{"formula": "monoclinic RhZnF₅", "sg": "C2/c, #15", "case": "(001) facet, outermost layer a half layer of Rh, subsurface F", "xc": "DFT (r2SCAN)", "energy of occupied surface states above the valence band maximum [eV]": 0.13, "scalar surface stress ½ Tr f (positive if tensile) [N/m]": 0.2}
{"formula": "orthorhombic GaBi₃S₆", "sg": "Cmc2₁, #36", "case": "N_{S}, site 8b at 0.16 0.24 0.78", "xc": "r²SCAN+rVV10 with HSE06 band edges", "(+3/+2) thermodynamic transition level above the valence band edge [eV]": 0.18, "(+3/+2) thermodynamic transition level below the conduction band edge [eV]": 1.96, "(+2/+1) thermodynamic transition level above the valence band edge [eV]": 0.41, "(+2/+1) thermodynamic transition level below the conduction band edge [eV]": 1.73, "(+1/−1) thermodynamic transition level above the valence band edge [eV]": 0.88, "(+1/−1) thermodynamic transition level below the conduction band edge [eV]": 1.26}
{"formula": "diamond-cubic germanium", "case": "Hᵢ-Sn_{Ge} complex", "xc": "DFT (r2SCAN)", "metastable (+1/0) thermodynamic transition level above the valence band edge [eV]": 0.37, "metastable (0/−1) thermodynamic transition level above the valence band edge [eV]": 0.11}
{"formula": "alpha-aluminum oxide", "sg": "R-3c, #167", "case": "P_{O}", "xc": "r²SCAN with HSE06 band edges", "remark": "further charges may be stable", "zero-phonon line for hole capture in charge state -1 [eV]": 4.61, "Franck–Condon relaxation energy on hole trapping by the -1 charge state [eV]": 1.19, "average phonon energy ⟨ħω⟩ for hole trapping at a defect of charge -1 [meV]": 86, "lower-bound estimate of the Huang–Rhys parameter S for hole trapping in charge state -1": 13.8, "classical energy barrier for hole capture by multiphonon emission at charge -1 [eV]": 2.47, "luminescence peak if a centre of charge -1 captures a hole radiatively [eV]": 3.42}